First-principles data

LuIn<sub>2</sub>GaO<sub>6</sub> (space group No. 187), same cell size and shape as ScIn<sub>2</sub>GaO<sub>6</sub>
functional: MACE-MPA-0 (machine-learned potential)
elastic stiffness coefficient c<sub>44</sub>: 65.84 GPa
ν<sub>VRH</sub>: 0.355
v<sub>L</sub> (polycrystal): 5.916 km s⁻¹
polycrystalline shear wave velocity: 2.804 km s⁻¹
Debye temperature Θ<sub>D</sub> from the average sound velocity: 403.4 K

CrTaNbC3 (space group P3m1)
functional: MACE-MPA-0 (machine-learned potential)
elastic stiffness coefficient c<sub>44</sub>: 184.1 GPa
ν<sub>VRH</sub>: 0.271
v<sub>L</sub> (polycrystal): 7.407 km s⁻¹
polycrystalline shear wave velocity: 4.153 km s⁻¹
Debye temperature Θ<sub>D</sub> from the average sound velocity: 631.2 K

niobium
functional: LDA
elastic stiffness coefficient c<sub>44</sub>: 16.65 GPa
expt.: C44 = 29 GPa (bcc)

BaSr<sub>2</sub>Ta<sub>3</sub>O<sub>9</sub> (space group No. 123)
functional: MACE-MPA-0 (machine-learned potential)
elastic stiffness coefficient c<sub>44</sub>: 51.21 GPa
ν<sub>VRH</sub>: 0.320
v<sub>L</sub> (polycrystal): 5.777 km s⁻¹
polycrystalline shear wave velocity: 2.975 km s⁻¹
Debye temperature Θ<sub>D</sub> from the average sound velocity: 415.3 K

TiMoN<sub>2</sub> (space group No. 187)
functional: PET-MAD-S 1.6 (machine-learned potential)
elastic stiffness coefficient c<sub>44</sub>: 168.6 GPa
ν<sub>VRH</sub>: 0.208
v<sub>L</sub> (polycrystal): 7.921 km s⁻¹
polycrystalline shear wave velocity: 4.809 km s⁻¹
Debye temperature Θ<sub>D</sub> from the average sound velocity: 744.0 K

CuZnO<sub>2</sub> (space group No. 115)
functional: SevenNet-l3i5 (machine-learned potential)
elastic stiffness coefficient c<sub>44</sub>: 32.00 GPa

InGa4P5 (space group R3m)
functional: PET-OMat-S (machine-learned potential)
elastic stiffness coefficient c<sub>44</sub>: 38.92 GPa

NiCu<sub>4</sub> (space group No. 166)
functional: PET-OMat-S (machine-learned potential)
elastic stiffness coefficient c<sub>44</sub>: 48.95 GPa
ν<sub>VRH</sub>: 0.329
v<sub>L</sub> (polycrystal): 5.108 km s⁻¹
polycrystalline shear wave velocity: 2.579 km s⁻¹
Debye temperature Θ<sub>D</sub> from the average sound velocity: 381.1 K

SnSi<sub>5</sub> (space group No. 156)
functional: GFN1-xTB (tight binding)
elastic stiffness coefficient c<sub>44</sub>: 30.03 GPa

Ag<sub>9</sub>InSbBi (space group No. 156)
functional: PET-OMAD-S (machine-learned potential)
elastic stiffness coefficient c<sub>44</sub>: 19.59 GPa

YIn2N3 (space group P-3m1)
functional: PET-MAD-S 1.6 (machine-learned potential)
elastic stiffness coefficient c<sub>44</sub>: 81.50 GPa
ν<sub>VRH</sub>: 0.260
v<sub>L</sub> (polycrystal): 6.239 km s⁻¹
polycrystalline shear wave velocity: 3.555 km s⁻¹
Debye temperature Θ<sub>D</sub> from the average sound velocity: 498.1 K

Ge<sub>3</sub>C (space group No. 187)
functional: GFN1-xTB (tight binding)
elastic stiffness coefficient c<sub>44</sub>: 23.74 GPa

Li<sub>2</sub>PtIn (space group No. 216)
functional: r2SCAN
elastic stiffness coefficient c<sub>44</sub>: 47.31 GPa
ν<sub>VRH</sub>: 0.361

In4PAs3 (space group P3m1)
functional: GFN1-xTB (tight binding)
elastic stiffness coefficient c<sub>44</sub>: 12.53 GPa
ν<sub>VRH</sub>: 0.365
empirical Vickers hardness estimate: 2.527 GPa
v<sub>L</sub> (polycrystal): 3.829 km s⁻¹
polycrystalline shear wave velocity: 1.766 km s⁻¹
Debye temperature Θ<sub>D</sub> from the average sound velocity: 195.8 K

AlBNSb (space group No. 187)
functional: LDA
remark: doubtful
elastic stiffness coefficient c<sub>44</sub>: 13.45 GPa
ν<sub>VRH</sub>: 0.249

ordered MoS<sub>1.75</sub>Se<sub>0.25</sub> (space group No. 156)
functional: MACE-MPA-0+D3(BJ) (machine-learned potential)
elastic stiffness coefficient c<sub>44</sub>: 10.43 GPa
ν<sub>VRH</sub>: 0.275

Pb2ZnI6 (space group P3m1)
functional: SevenNet-l3i5+D3(BJ) (machine-learned potential)
elastic stiffness coefficient c<sub>44</sub>: 4.20 GPa
ν<sub>VRH</sub>: 0.393

AlTiCN (space group R3m)
functional: PET-MAD-S 1.6 (machine-learned potential)
elastic stiffness coefficient c<sub>44</sub>: 167.5 GPa

iron (space group No. 225)
functional: PBEsol
remark: doubtful
elastic stiffness coefficient c<sub>44</sub>: 266.1 GPa
ν<sub>VRH</sub>: 0.253
v<sub>L</sub> (polycrystal): 7.794 km s⁻¹
polycrystalline shear wave velocity: 4.485 km s⁻¹
Debye temperature Θ<sub>D</sub> from the average sound velocity: 691.6 K
expt.: Fe (Im-3m): longitudinal speed of sound = 5957 m/s (293 K, soft iron); Fe (bcc, Im-3m): transverse speed of sound = 3226 m/s (polycrystal); Fe (α, bcc, Im-3m): Poisson's ratio = 0.28, Debye temperature = 467 K

Mg<sub>2</sub>TiGeO<sub>6</sub> (space group No. 146)
functional: rigid-ion Morse (force field)
elastic stiffness coefficient c<sub>44</sub>: 59.89 GPa
ν<sub>VRH</sub>: 0.292
v<sub>L</sub> (polycrystal): 8.191 km s⁻¹
polycrystalline shear wave velocity: 4.437 km s⁻¹
Debye temperature Θ<sub>D</sub> from the average sound velocity: 678.8 K

CdMnSe<sub>2</sub> (space group No. 166)
functional: MACE-MPA-0 (machine-learned potential)
elastic stiffness coefficient c<sub>44</sub>: 25.27 GPa

ordered Cd<sub>0.5</sub>Zn<sub>0.5</sub>S (space group No. 156)
functional: PET-OMAD-S (machine-learned potential)
elastic stiffness coefficient c<sub>44</sub>: 20.17 GPa
ν<sub>VRH</sub>: 0.342
v<sub>L</sub> (polycrystal): 4.597 km s⁻¹
polycrystalline shear wave velocity: 2.251 km s⁻¹
Debye temperature Θ<sub>D</sub> from the average sound velocity: 269.1 K

molybdenum
functional: PBEsol
elastic stiffness coefficient c<sub>44</sub>: 109.6 GPa
expt.: C44 = 107 GPa (bcc (A2))

Cu<sub>2</sub>ScGaO<sub>4</sub> (space group No. 164)
functional: PBE
elastic stiffness coefficient c<sub>44</sub>: 24.84 GPa
ν<sub>VRH</sub>: 0.338
v<sub>L</sub> (polycrystal): 6.257 km s⁻¹
polycrystalline shear wave velocity: 3.097 km s⁻¹
Debye temperature Θ<sub>D</sub> from the average sound velocity: 449.6 K